Calculated properties

crystal; system; theory; remark; relative energy of the parent bulk polymorph, referenced to bulk monoclinic P21/c [meV per cation]
freestanding (001)-oriented tetragonal Hf0.5Zr0.5O2 (P42/nmc) thin film with a thickness of 6 cation layers; alternating Hf/Zr planes, 2 F substituting for each of 2 O per 26 Å² per side, indexed to a 3.6 × 3.6 × 5.2 Å cell; HSE06 on r2SCAN+rVV10 geometries; not checked against measurements; 124.3